Computed values

| crystal | symmetry | functional | bulk elastic modulus [GPa] |
|---|---|---|---|
| Ba2SrPbTeS3 | Pm, No. 6 | DFT-PBEsol | 42 |
| Ti6InSn | Pm-3, No. 200 | DFT-PBEsol | 121 |
| Cs2NaAsBrCl5 | I4mm | MACE-MPA-0 (machine-learned potential) | 17 |
| Zr3Cu3SiGe2 | P-62m | PET-OMat-S (machine-learned potential) | 127 |